When ordered AlP$_{0.5}$Sb$_{0.5}$ in R3m, #160 (at p = 8 GPa) is calculated with PET-OMat-S (machine-learned potential), the lowest zone-center optical phonon frequency (negative if imaginary) is 50.96 cm^-1.
We ran DFT-LDA on 1T-titanium(IV) selenide and found that its lowest zone-center optical phonon frequency (negative if imaginary) is 145.3 cm^-1.
We ran PET-OMat-S (machine-learned potential) on Sc$_{3}$CoBC$_{3}$ in Cm, #8 and found that its lowest zone-center optical phonon frequency (negative if imaginary) is 199.2 cm^-1.
We ran PET-MAD-S 1.6 (machine-learned potential) on SrMg$_{2}$Al in P4/mmm, #123 and found that its lowest zone-center optical phonon frequency (negative if imaginary) is 120.5 cm^-1.